Calculated properties

LAK on r²SCAN geometries predicts that an O atom (neighbours Ga at 1.81 Å (which has 3 O), Ga at 1.83 Å (4 O), Zn at 2.24 Å (5 O); 3.34 Å from the defect) at an O vacancy holding one H (charge 0; as H on metal; the missing O was bonded to 1 In and 2 Zn; nearest metals Zn at 1.9 Å, In at 2.4 Å, Zn at 2.9 Å, Ga at 3.1 Å and Ga at 3.4 Å) in amorphous InGaZnO4 of low density (5.24 g/cm³) (remark: a learned potential made the glass; the structure isn't a minimum in HSE06; this form is never the stable one in HSE06) has a net s spin on the atom (in its PAW sphere) of 0.004 electrons and a net p spin on the atom (in its PAW sphere) of 0.092 electrons.